Computed values

Ru2Al3 (space group I4/mmm), In diffusing by the vacancy mechanism, substitutional on the Al site, paired with V_Al by optB86b-vdW on r²SCAN geometries (remark: the same calculation in r2SCAN missed its lab check; an upper bound) => activation energy of diffusion at a fixed vacancy concentration 1.06 eV
ScAl (space group Pm-3m), vanadium diffusing by the vacancy mechanism, substitutional on the Al site, paired with V_Al by RPBE on r²SCAN geometries (remark: the same calculation in r2SCAN missed its lab check; the whole cell distorts, so it may depend on the cell's size; an upper bound) => activation energy of diffusion at a fixed vacancy concentration 2.60 eV
ZrB2 (space group P6/mmm), Sb diffusing by the vacancy mechanism, substitutional on the Zr site, paired with V_Zr by RPBE on r²SCAN geometries (remark: the same calculation in r2SCAN missed its lab check; may not be converged with the cell's size; an upper bound) => activation energy of diffusion at a fixed vacancy concentration 4.20 eV
Mo3Al (space group Pm-3n), Pd diffusing by the vacancy mechanism, substitutional on the Mo site, paired with V_Mo by optB86b-vdW on r²SCAN geometries (remark: the same calculation in r2SCAN missed its lab check; an upper bound) => activation energy of diffusion at a fixed vacancy concentration 2.31 eV